Computed values

r²SCAN + T-matrix and Boltzmann transport gives the point defect Co_Si in 4H-SiC (4H structure, h site of the Si sublattice, defect charge +1, 1 × 10^20 defects per cm³, scattering by free carriers omitted) (remark: this method missed its lab check on dopants that give free carriers; the defect's scattering is probably a little low) a mean phonon-defect scattering rate at 2 THz (force-constant perturbation only) of 0.054 ns⁻¹, a mean phonon-defect scattering rate at 3 THz (force-constant perturbation only) of 0.27 ns⁻¹, a mean phonon-defect scattering rate at 4 THz (force-constant perturbation only) of 0.83 ns⁻¹, a mean phonon-defect scattering rate at 6 THz (force-constant perturbation only) of 4.2 ns⁻¹, a mean phonon-defect scattering rate at 8 THz (force-constant perturbation only) of 25 ns⁻¹ and a mean phonon-defect scattering rate at 12 THz (force-constant perturbation only) of 51 ns⁻¹.